| Formula | Symmetry | Case | measured | Method | Minimum direct band gap Eg (G0W0 on r2SCAN) [eV] | Offset of the smallest direct gap above the band gap in G0W0 starting from r2SCAN [eV] |
|---|---|---|---|---|---|---|
| PtHfO4 | No. 65 | - | - | G0W0 from r2SCAN | 2.34 | 0.00 |
| Sr(ClO2)2 | Amm2 | - | - | G0W0 from r2SCAN | 5.24 | 0.20 |
| Na2ZnSnS4 | No. 82 | - | band gap = 3.1 eV (tetragonal) | G0W0 from r2SCAN | 3.72 | 0.00 |
| Cs2Nb2OSe5 | P21 | start: r²SCAN | - | G0W0 from r2SCAN | 2.12 | 0.14 |